First-principles data

Q: What does ωB97M-V/SMD//B3LYP-D4 with no outer waters give for aqueous-phase [Ta(C<sub>6</sub>H<sub>10</sub>NO<sub>4</sub>)(OH)<sub>2</sub>(H<sub>2</sub>O)] (distorted pentagonal bipyramidal, singlet, ligand bound by 2 alcohol O, 1 amine N and 1 carboxyl O; ligand, in any protonation state: bicinate)?
A: The intrinsic atomic orbital charge on Ta is 1.92 e, the intrinsic atomic orbital charge on the bicinate ligand is -1.25 e, the mean intrinsic atomic orbital charge per hydroxide ligand is -0.43 e, the intrinsic atomic orbital charge on the water ligand is 0.19 e and the intrinsic atomic orbital charge on the most positive H is 0.439 e.